Computed values

formula	system	functional	remark	initial-state Ga 1s binding energy relative to the average for gallium in the defect-free film [eV]	Ga 1s binding energy shift in the initial-state approximation, relative to the same atom without the defect [eV]
low-density amorphous structure of InGaZnO4 at 5.53 grams per cubic centimetre	Ga atom (bonded to 5 O; 3.78 Å from the defect) at interstitial H (charge -1; as H on metal; nearest metals Ga at 1.6 Å, Zn at 2.0 Å, Ga at 2.6 Å, Zn at 3.1 Å and In at 3.2 Å)	DFT (r2SCAN)	not checked against measurements; a learned potential made the glass; usually not the lowest form at this charge; without the cell's charged background, about 0.2 eV higher per unit of positive charge; with the core hole its sign may differ	-0.40	-0.25